DFT results

* AlN, substitutional Pb impurity at the Al site (Pb(Al)), defects of charge +1 at 1 × 10²⁰ cm⁻³, no scattering by free electrons or holes: r²SCAN + T-matrix and Boltzmann transport (remark: this method missed its lab check on dopants that give free carriers; the defect's scattering is probably a little low) mean phonon-defect scattering rate from the force-constant change alone (2 THz) 0.13 ns⁻¹, mean phonon-defect scattering rate from the force-constant change alone (3 THz) 0.86 ns⁻¹, mean phonon-defect scattering rate from the force-constant change alone (4 THz) 3.6 ns⁻¹, mean phonon-defect scattering rate from the force-constant change alone (6 THz) 57 ns⁻¹, mean phonon-defect scattering rate from the force-constant change alone (8 THz) 77 ns⁻¹, mean phonon-defect scattering rate from the force-constant change alone (12 THz) 29 ns⁻¹